When hexagonal KBaBi (P6_3/mmc) is calculated with r2SCAN+rVV10, the net magnetic moment μ is 0.00 μB per atom. When hexagonal Sr3SiO5 (P6_3mc) is calculated with r2SCAN, the net magnetic moment μ is 0.00 μB per atom. When L11 PtCu (R-3m) is calculated with r2SCAN, the net magnetic moment μ is 0.00 μB per atom. When Zr2ON2 (C2/c) is calculated with PBEsol, the net magnetic moment μ is 0.00 μB per atom. We ran r2SCAN on Ta5Al3C (P63/mcm) and found that its net magnetic moment μ is 0.00 μB per atom. When tetragonal LiGeBO4 (I-4) is calculated with r2SCAN, the net magnetic moment μ is 0.00 μB per atom. We ran r2SCAN on TiFeCo (Imma) and found that its net magnetic moment μ is 0.90 μB per atom. When cubic MgTaCoOs (F-43m) is calculated with r2SCAN, the net magnetic moment μ is 0.00 μB per atom.